## AgCu2Sn [#216]
PBEsol results
D_calc: 9.455 g/cm3
avg. NN distance r_NN: 2.722 angstrom
unit-cell parameter a: 6.287 angstrom
mean Sn-site bond distance (CN = 8): 2.722 angstrom

## In2ScAlN4 [#6]
PBEsol results
V/N: 13.8 Å³ per atom

## VW [#65], -1% biaxial strain in the (001) plane
PBE results
remark: doubtful: it includes the strain energy of another functional's geometry
E_strain: 9.862 meV atom⁻¹

## Sn5C4Ge [#160]
r²SCAN+rVV10 results
heat of formation: 0.71 eV atom⁻¹

## AgAlSSe [#160]
r²SCAN+D3(BJ) results
heat of formation: -0.67 eV atom⁻¹

## SnZrN2 [#46]
PBE results
average electron effective mass: 0.41 m_e

## Ba2SrZr3O9 [#123]
rigid-ion Morse (force field) results
minimum optical phonon frequency ω_min at the Γ point (imaginary modes negative): 69.81 cm⁻¹

## In3Ga5N8 [Pm]
PW91 results
calculated E_g: 0.63 eV

## Sc2Al3BN6 [#156]
MACE-MPA-0 (machine-learned potential) results
V/N: 11.2 Å³ per atom

## CaNaO2 [P4/mmm]
PBEsol results
heat of formation: -1.85 eV atom⁻¹

## YLuSbBi [R3m]
MACE-MPA-0 (machine-learned potential) results
heat of formation: -0.96 eV atom⁻¹

## ScBN2 [#156]
PBE results
heat of formation: -0.70 eV atom⁻¹